According to DD-PBE0 + transition-state theory with r²SCAN prefactors, an O vacancy in amorphous InGaZnO4 of low density (4.75 g/cm³) (mean over sites) (remark: a learned potential made the glass; not checked against measurements; in r2SCAN it would probably ionise first at most sites; a larger cell would probably lower r2SCAN's barrier at most sites) has a log10 vacancy hopping rate [s⁻¹], lowest-E<sub>a</sub> jump, charge 0, 100 °C of -9.8, a log10 vacancy hopping rate [s⁻¹], lowest-E<sub>a</sub> jump, charge 0, 250 °C of -3.1 and a log10 vacancy hopping rate [s⁻¹], lowest-E<sub>a</sub> jump, charge 0, 400 °C of 0.7.